DFT results

r2SCAN + SOC gives InSr₂S₄ (space group P1̄) a valence spin splitting of 0.00 meV, a valence spin splitting coefficient α of 0.00 eV Å, a conduction spin splitting of 0.00 meV and a conduction spin splitting coefficient α of 0.00 eV Å.

DFT-r2SCAN gives Ag₂YIO₆ (space group R3̄) a r2SCAN gap without the coupling of 1.78 eV.

r2SCAN+U gives WURbO₆ (space group Imma) a formation energy of -2.7 eV per atom.

DFT-r2SCAN gives Al₂Cu₂Co₂TiHf (space group P4̄m2) a field gradient Vzz (Cu) of 0.10 ×10²¹ V/m², a field gradient's asymmetry (Cu) of 0.01, a quadrupole coupling size (Cu) of 0.543 MHz and a highest NQR line (Cu) of 0.272 MHz.

r2SCAN+rVV10 predicts that ReCs₂I₂Br₄ (space group I4/mmm) has an electrons per atom (filled shells, Cs 5p) of 6.0, a band centre from the valence band top (filled shells, Cs 5p) of -7.18 eV, an electrons per atom (filled shells, Re 5d) of 5.3, a band centre from the valence band top (filled shells, Re 5d) of -2.62 eV, an electrons per atom (filled shells, I 5p) of 5.4 and a band centre from the valence band top (filled shells, I 5p) of -1.41 eV.

DFT-r2SCAN gives orthorhombic As₂O₅ a nearest neighbours (As–O) of 1.68 Å.

DFT-r2SCAN predicts that PtRh₃Ba₂Sb₄ (space group P4̄m2) has an electrons per atom (filled shells, Sb 5s) of 1.6, a band centre from the Fermi level (filled shells, Sb 5s) of -9.83 eV, an electrons per atom (filled shells, Sb 5p) of 3.6 and a band centre from the Fermi level (filled shells, Sb 5p) of -3.45 eV.

r2SCAN+U gives CuCr3O8 (space group C2/m) an electrons per atom (filled shells, Cu 3d) of 9.6, a band centre from the valence band top (filled shells, Cu 3d) of -1.85 eV, an electrons per atom (filled shells, Cr 3d) of 3.9, a band centre from the valence band top (filled shells, Cr 3d) of -4.85 eV, an electrons per atom (filled shells, O 2p) of 4.7 and a band centre from the valence band top (filled shells, O 2p) of -4.49 eV.